Computed values

| Formula | Symmetry | Functional | Result |
|---|---|---|---|
| Cu3Co3Te8 | R-3m | r²SCAN | reflectance at 450 nm 42 %; reflectance at 550 nm 50 %; reflectance at 633 nm 49 %; reflectance at 650 nm 49 % |
| PaAgFrS3 | Cmcm | HSE06 | theoretical minimum direct energy gap 2.64 eV |
| Bi3GdO4Br4 | P4mm | r2SCAN+rVV10 | electron effective mass mn* (density of states) 0.66 m_e; effective density of states for electrons at T = 300 K 1.3e+19 per cm³; E(next same-spin CB) − E(lowest CB) 0.43 eV; effective hole mass 1.9 m_e; m*_DOS,h 5.4 m_e; Nv at 300 K 3.2e+20 per cm³ |
| SnV8Nb3 | P3m1 | r²SCAN | width of the energy range where the principal components of Re ε differ in sign 0.00 eV; ⟨ε2^inter⟩ (800–2500 nm) 58 |
| V12Ge3Sb | Pmmm | r²SCAN | distance between nearest vanadium atoms 2.30 angstrom; nearest-neighbour V–Ge distance 2.62 angstrom; nearest-neighbour V–Sb distance 2.70 angstrom |
| Rb2Li14Sn3O14 | Immm | r2SCAN shifted to the HSE06 gap | E_onset (direct absorption, α = 1/μm) 5.30 eV; theoretical optical absorption onset relative to Eg 0.16 eV; E_onset (direct absorption, α = 10/μm) 5.86 eV; direct contribution to the absorption coefficient at 589 nm 0.00 per μm; η_max of an ideal 0.5 μm thick solar cell (direct transitions only) 0.0 % |
| MnAg2CaBr6 | R-3 | r2SCAN+U+rVV10 | electron effective mass mn* (density of states) 0.32 m_e; effective density of states for electrons at T = 300 K 4.5e+18 per cm³; E(next same-spin CB) − E(lowest CB) 0.49 eV; effective hole mass 5.3 m_e; m*_DOS,h 11 m_e; Nv at 300 K 9.5e+20 per cm³ |
| IrSnAgS3 | Cmcm | r²SCAN | G 31.2 GPa; E 82.6 GPa; ν 0.33; crystallographic density Dx 6.76 g/cm3; bulk modulus B 76.7 GPa; universal anisotropic index 0.65 |